SrIr₃Ga₂ (P6/mmm)
functional: PET-OMat-S (machine-learned potential)
formation energy: -0.46 eV atom⁻¹

RbLiWO₄ (I-4)
functional: DFT (LDA)
remark: doubtful: it includes the strain energy of another functional's geometry
formation energy: -2.48 eV atom⁻¹

Ni₂CuGa₄ (I4/mmm)
functional: DFT-HSE06
formation energy: -0.27 eV atom⁻¹

In₂BN₂P (Imm2)
functional: SCAN
remark: doubtful: it includes the strain energy of another functional's geometry
formation energy: -0.22 eV atom⁻¹

MgY₂Cu (P4mm)
functional: vdW-DF
remark: doubtful: it includes the strain energy of another functional's geometry
formation energy: -0.06 eV atom⁻¹

Zr₂RuSi₂ (Immm)
functional: mBEEF
remark: doubtful: it includes the strain energy of another functional's geometry
formation energy: -0.91 eV atom⁻¹

Pb3Si4 (R-3m)
functional: DFT-HSE06
remark: doubtful: it includes the strain energy of another functional's geometry
formation energy: 0.41 eV atom⁻¹

ordered GaP₀.₄As₀.₄Sb₀.₂ (Imm2)
functional: DFT-r2SCAN
formation energy: -0.41 eV atom⁻¹